DFT results

Formula	Symmetry	Method	Reflectance at a wavelength of 450 nm [%]	Reflectance at a wavelength of 550 nm [%]	Reflectance at a wavelength of 633 nm [%]	Reflectance at a wavelength of 650 nm [%]
Ca2Ni3	Immm, No. 71	r2SCAN	52	53	55	55
Ba3Bi2ZnO9	P-3m1	r2SCAN	16	16	16	16
Mn2FeAuN	P4/mmm	r2SCAN	39	47	48	47
Hf2MnIr	Fm-3m, No. 225	r2SCAN	53	52	49	51